{"formula": "CaPdAg", "sg": "Imma", "xc": "DFT (r2SCAN)", "density of states N(E) averaged over approximately E_F ± 0.2 eV [states/eV per atom]": 0.309}
{"formula": "barium tetragermanate", "sg": "P321", "case": "+0.8% biaxial strain in the (11-20) plane", "xc": "DFT (PBEsol)", "static dielectric constant κ": 12}
{"formula": "PbSb2S4", "sg": "R-3m", "xc": "r²SCAN+rVV10", "harmonic average of the effective mass of holes over crystal directions [m₀]": 1.037, "VRH shear modulus G [GPa]": 23.74, "Hill Young's modulus E_H [GPa]": 59.43, "C11 [GPa]": 95.83, "C12 [GPa]": 30.80}
{"formula": "Hg7S2Se2Te3", "sg": "R3m", "xc": "PET-OMat-S+D3(BJ) (machine-learned potential)", "frequency of the lowest Γ-point optical mode (negative values denote imaginary frequencies) [1/cm]": 11.49}
{"formula": "MgCoAl4O8", "sg": "F-43m", "xc": "MACE-MPA-0 (machine-learned potential)", "bulk modulus B [GPa]": 187}
{"formula": "Pd4Co3Sn2", "sg": "C2/m", "xc": "HISS", "net spin moment [Bohr magnetons per atom]": 0.7}
{"formula": "NbSeSH", "sg": "R3m", "xc": "HSE06+D3", "electron band mass [m₀]": 0.63}
{"formula": "Mg2Al2Se5", "sg": "P-3m1", "case": "+1.5% shear strain between [1-100] and [0001]", "xc": "PBE0", "theoretical lowest direct band-gap energy E_dir [eV]": 2.873}
{"formula": "Rb4RuO4", "sg": "C2/m", "xc": "DFT (PBEsol)", "max. atomic spin moment m_s [Bohr magnetons]": 0.912}
{"formula": "1T-vanadium(IV) telluride", "sg": "P-3m1", "case": "+1% uniaxial strain along [0001]", "xc": "TM", "theoretical band gap [eV]": 0.0}
{"formula": "ZrCo5Al2", "sg": "R-3m", "xc": "DFT (PBEsol)", "remark": "doubtful", "V/N [Å3/atom]": 12}
{"formula": "Be2CuScTe4", "sg": "I-42m", "case": "on the lattice of Be2CuGaTe4", "xc": "DFT (r2SCAN)", "theoretical band gap [eV]": 1.4}
{"formula": "HfZr3Ni2Ge2Si2", "sg": "Cm", "case": "-4.5% biaxial strain in the (010) plane, other dimensions held", "xc": "DFT (r2SCAN)", "density of states N(E) averaged over approximately E_F ± 0.2 eV [states/eV per atom]": 0.463, "strain energy [meV per atom]": 84.76, "average in-plane stress (σ_xx + σ_yy)/2 (tensile > 0) [GPa]": -20.68}
{"formula": "Ag2FeCuP2O8", "sg": "P-4", "xc": "DFT (PBEsol)", "bulk modulus B [GPa]": 58}
{"formula": "akimotoite (magnesium metasilicate)", "sg": "R-3", "xc": "hybrid DFT (HSE06)", "theoretical band gap [eV]": 8.2, "expt.": "MgSiO3 (enstatite, Pbca): band gap = 8.8 eV (300 K, normal-incidence specular reflectance)"}
{"formula": "ZrTaNb", "sg": "P3m1", "xc": "sX-LDA", "theoretical band gap [eV]": 0.0}
{"formula": "Pd8Al", "sg": "I4/mmm", "xc": "EAM (force field)", "VRH shear modulus G [GPa]": 45.56, "Hill Young's modulus E_H [GPa]": 125.6, "ν_VRH": 0.378, "aggregate compressional wave velocity V_P [km s⁻¹]": 4.627, "polycrystalline shear wave velocity [km s⁻¹]": 2.048, "Debye characteristic temperature from elastic data [K]": 279.5}
{"formula": "Y2MnB2C2", "sg": "Ibam", "xc": "DFT (PBE)", "a [Å]": 7.903, "unit cell dimension b [Å]": 9.786, "unit-cell edge length c [Å]": 5.238}
{"formula": "TaW2Ti4Cu2", "sg": "C2/m", "xc": "DFT (r2SCAN)", "theoretical band gap [eV]": 0.0}
{"formula": "Fr2NaLiTe2", "sg": "P-4m2", "xc": "hybrid DFT (HSE06)", "theoretical lowest direct band-gap energy E_dir [eV]": 2.599, "harmonic average of the effective mass of holes over crystal directions [m₀]": 0.786}
{"formula": "Hf2Pt2GaBi", "sg": "P-4m2", "xc": "vdW-DF3-opt1", "electron band mass [m₀]": 0.12}
{"formula": "C3I3N3", "sg": "R-3c", "xc": "HSE06+D3", "V/N [Å3/atom]": 24}
{"formula": "AlAsSe", "sg": "P21/m", "xc": "HSE06+D3", "theoretical lowest direct band-gap energy E_dir [eV]": 1.883}
{"formula": "C3H3IN2O3", "sg": "P21/m", "xc": "HSE06+D3", "V/N [Å3/atom]": 13}
{"formula": "Zr3NiGe2Si2", "sg": "Pmm2", "case": "at 5 GPa", "xc": "DFT (r2SCAN)", "a [Å]": 3.779, "unit cell dimension b [Å]": 6.988, "unit-cell edge length c [Å]": 5.016, "mass density [g/cm3]": 6.691, "average nearest-neighbor distance ⟨d_NN⟩ [Å]": 2.535, "smallest first-neighbour distance of nickel [Å]": 2.376}
{"formula": "Sr2WTiO6", "sg": "C2/m", "xc": "TM", "density of states N(E) averaged over approximately E_F ± 0.2 eV [states/eV per atom]": 0.293}
{"formula": "C26H16Se2", "sg": "P21/c", "xc": "vdW-DF2", "harmonic average of the effective mass of holes over crystal directions [m₀]": 2.265}
{"formula": "Ga2SiO5", "sg": "Pnma", "case": "at 9 GPa", "xc": "DFT (PBEsol)", "electron band mass [m₀]": 0.36}
{"formula": "FeMoB2", "sg": "Amm2", "xc": "SevenNet-0 (machine-learned potential)", "frequency of the lowest Γ-point optical mode (negative values denote imaginary frequencies) [1/cm]": 137.9}
{"formula": "CuCd2InSe4", "sg": "Cm", "xc": "DFT (r2SCAN)", "V/N [Å3/atom]": 27}
{"formula": "PtCo3Al4", "sg": "P4/mmm", "case": "+1.5% uniaxial strain along [110]", "xc": "MVS", "R(589 nm) [%]": 48.66, "real part of the complex refractive index at 589 nm": 2.362, "k at 589 nm": 2.665, "real part of the complex refractive index at 193 nm": 2.385, "k at 193 nm": 2.123}
{"formula": "Pt3Ni3Cd2", "sg": "Pmmm", "case": "spins ferromagnetic", "xc": "DFT (r2SCAN)", "net spin moment [Bohr magnetons per atom]": 0.3}